First-principles data

[r²SCAN] V-Pt compound VPt [Pm-3m], on the lattice of TiPt: net magnetic moment = 1.41 μB/atom
[rVV10] V-Fe-Ga compound V3Fe4Ga [Pmmm]: net magnetic moment = 0.17 μB/atom